First-principles data

Crystal	Symmetry	Case	Method	Remark	Result	experiment
CdI2-type TiTe<sub>2</sub>	-	+0.5% strain applied along the [11-20] axis	HSE06+D3(BJ)	-	density of states within about 0.2 eV of the Fermi energy 0.309 states/eV per atom; avg. Fermi velocity v<sub>F</sub> 5.530 10⁵ m/s; elastic strain energy 0.141 meV/atom; axial stress under uniaxial loading (tensile positive) 0.404 GPa	-
V<sub>2</sub>MoGe<sub>2</sub>	P4/mbm	-1% equibiaxial strain in (110)	PBEsol	-	density of states within about 0.2 eV of the Fermi energy 0.940 states/eV per atom; elastic strain energy 2.810 meV/atom; mean in-plane normal stress in the tension-positive convention -3.022 GPa	-
Nb4PbGaC2	P-6m2	-	WC	-	density of states within about 0.2 eV of the Fermi energy 0.470 states/eV per atom	-
Ta2Ru2SiGe	Pm	-	HSE06	-	density of states within about 0.2 eV of the Fermi energy 0.496 states/eV per atom	-
TaMoCo<sub>5</sub>Pt	P4/mmm	-	r2SCAN	-	density of states within about 0.2 eV of the Fermi energy 0.393 states/eV per atom; spin polarization P close to the Fermi level -33.56 %; largest atomic spin magnetic moment 0.630 Bohr magnetons	-
VMnCo<sub>6</sub>	P-6m2	-	HSE06	-	density of states within about 0.2 eV of the Fermi energy 0.530 states/eV per atom	-
Ir<sub>7</sub>Sn	Fm-3m	-	vdW-DF3-opt2	doubtful: the average over energy may be far from the value at the Fermi level itself, and can even change the other way	density of states within about 0.2 eV of the Fermi energy 0.836 states/eV per atom	-
Ge<sub>5</sub>C<sub>3</sub>	P-4m2	-	TM	-	density of states within about 0.2 eV of the Fermi energy 0.239 states/eV per atom	-
Ni<sub>3</sub>B<sub>2</sub>	Immm	uniaxial ε_[001] = +2%, ε<sub>⊥</sub> = 0	r2SCAN	-	density of states within about 0.2 eV of the Fermi energy 0.364 states/eV per atom; elastic strain energy 3.775 meV/atom; axial stress under uniaxial loading (tensile positive) 6.953 GPa	-
Co<sub>4</sub>ZnAl<sub>3</sub>	P4/mmm	-	PBEsol	-	density of states within about 0.2 eV of the Fermi energy 0.324 states/eV per atom; isotropic shear modulus μ (Hill approximation) 120.9 GPa; E<sub>VRH</sub> 299.9 GPa; C<sub>11</sub> 310.5 GPa; C<sub>12</sub> 133.2 GPa; C<sub>13</sub> 135.2 GPa	-
ZnGeTe	P3m1	-	LDA	-	density of states within about 0.2 eV of the Fermi energy 0.355 states/eV per atom; avg. Fermi velocity v<sub>F</sub> 8.152 10⁵ m/s	-
Au<sub>2</sub>In<sub>2</sub>Sb	P3m1	P = 2 GPa	revTPSS	-	density of states within about 0.2 eV of the Fermi energy 0.393 states/eV per atom	-
Cs2KTiF6	Fm-3m	-	SCAN	-	density of states within about 0.2 eV of the Fermi energy 0.826 states/eV per atom; spin polarization P close to the Fermi level 100 %; largest atomic spin magnetic moment 0.914 Bohr magnetons	-
YPt<sub>2</sub>B<sub>2</sub>C	I4/mmm	+1% strain applied along the [001] axis	rev-vdW-DF2	-	density of states within about 0.2 eV of the Fermi energy 0.363 states/eV per atom	-
TaNbPd	P4/nmm	-4.5% equibiaxial strain in (001)	HSE06	-	density of states within about 0.2 eV of the Fermi energy 0.509 states/eV per atom	-
Co<sub>4</sub>PtPd<sub>2</sub>Ni<sub>3</sub>	P4mm	P = 20 GPa	PBEsol	-	density of states within about 0.2 eV of the Fermi energy 1.234 states/eV per atom; spin polarization P close to the Fermi level -67.93 %; largest atomic spin magnetic moment 1.788 Bohr magnetons	-
Zr<sub>2</sub>VFe<sub>3</sub>	R-3m	UUD spin structure	PBEsol	-	density of states within about 0.2 eV of the Fermi energy 1.160 states/eV per atom; largest atomic spin magnetic moment 0.000 Bohr magnetons; energy relative to the FM-initialized state 20.89 meV per Fe atom	-
RuNi<sub>5</sub>	Amm2	+1.2% equibiaxial strain in (010)	HSE06	-	density of states within about 0.2 eV of the Fermi energy 0.343 states/eV per atom; spin polarization P close to the Fermi level -29.78 %; largest atomic spin magnetic moment 1.662 Bohr magnetons	-
TaW<sub>3</sub>Cu<sub>2</sub>	Cmmm	uniaxial ε_[010] = +3%, ε<sub>⊥</sub> = 0	MVS	-	density of states within about 0.2 eV of the Fermi energy 0.719 states/eV per atom	-
Ir<sub>3</sub>Te<sub>4</sub>	R-3m	+0.8% equibiaxial strain in (11-20)	v2-sregTM	-	density of states within about 0.2 eV of the Fermi energy 0.928 states/eV per atom	-
NiAgCuAl5	P3m1	-	LDA	-	density of states within about 0.2 eV of the Fermi energy 0.294 states/eV per atom	-
NpPt	Cmcm	+2% equibiaxial strain in (001)	optB88-vdW	-	density of states within about 0.2 eV of the Fermi energy 3.485 states/eV per atom; avg. Fermi velocity v<sub>F</sub> 1.128 10⁵ m/s; spin polarization P close to the Fermi level 82.02 %; largest atomic spin magnetic moment 3.674 Bohr magnetons	-
Ir<sub>7</sub>Pd<sub>2</sub>	P-62m	constrained to the Ni<sub>7</sub>Pd<sub>2</sub> lattice	PBEsol	-	density of states within about 0.2 eV of the Fermi energy 0.942 states/eV per atom; isotropic shear modulus μ (Hill approximation) 236.9 GPa; E<sub>VRH</sub> 649.8 GPa; C<sub>11</sub> 1253 GPa; C<sub>12</sub> 758.9 GPa; C<sub>13</sub> 545.8 GPa	-
URh2Si2	P4/nmm	-	LDA	-	density of states within about 0.2 eV of the Fermi energy 1.675 states/eV per atom; spin polarization P close to the Fermi level 68.19 %; largest atomic spin magnetic moment 0.973 Bohr magnetons	URh2Si2 (ThCr2Si2 type, I4/mmm): ordered moment = 1.95 μB (for U)
Cr<sub>6</sub>IrRh	Pm-3	+2% equibiaxial strain in (001)	LDA	-	density of states within about 0.2 eV of the Fermi energy 1.594 states/eV per atom	-
VSnPtTe<sub>6</sub>	Cm	-	LDA	-	density of states within about 0.2 eV of the Fermi energy 0.722 states/eV per atom; spin polarization P close to the Fermi level 35.44 %; largest atomic spin magnetic moment 1.706 Bohr magnetons	-
NbRuFeIn	F-43m	+1.5% equibiaxial strain in (001)	PBEsol+SOC	-	density of states within about 0.2 eV of the Fermi energy 0.290 states/eV per atom; avg. Fermi velocity v<sub>F</sub> 1.939 10⁵ m/s	-
MnCoPd<sub>2</sub>Ni<sub>2</sub>	P2/m	-	HSE06	-	density of states within about 0.2 eV of the Fermi energy 0.217 states/eV per atom; spin polarization P close to the Fermi level -13.23 %; largest atomic spin magnetic moment 4.128 Bohr magnetons	-
Ta2Re4W	C2/m	-	HSE12s	-	density of states within about 0.2 eV of the Fermi energy 0.520 states/eV per atom	-
Ta<sub>3</sub>Ag	Pm-3n	-	WC	-	density of states within about 0.2 eV of the Fermi energy 1.498 states/eV per atom	-
HfZrTaTe6	R3	-	PBEsol	-	density of states within about 0.2 eV of the Fermi energy 0.538 states/eV per atom	-
Ga<sub>2</sub>Al<sub>2</sub>N<sub>3</sub>P	R3m	+1% equibiaxial strain in (0001)	HSE06	-	density of states within about 0.2 eV of the Fermi energy 0.034 states/eV per atom	-